First-principles data

| compound | symmetry | theory | electrical resistivity at 300 K [μΩ cm] |
|---|---|---|---|
| hexagonal PdScGe | P-62m, #189 | r2SCAN | 49.4 |
| Zr3Tc2Zn | P4/mmm | r2SCAN | 21.4 |
| orthorhombic Sn3Hg3Dy2 | Pmmm, #47 | r2SCAN | 27.5 |
| orthorhombic InZnPd | Cmcm, #63 | r2SCAN | 12.4 |